First-principles data

| crystal | symmetry | system | theory | remark | quadrupole coupling eQVzz/h of ⁹¹Zr [MHz] | net spin on the atom (in its Voronoi cell) [electrons] |
|---|---|---|---|---|---|---|
| monoclinic ZrO2 | P21/c | Al on Zr's site next to F on O's site, charge +1, spin 1/2, on the O site with 3 Zr at a mean 2.09 Å, about C1 symmetry, nucleus: Zr with 7 O at 2.03 to 2.32 Å, 2.13 Å from the atom with the most spin | PBEsol on HSE06 geometries | a lower, rearranged state exists | -28.7 | -0.012 |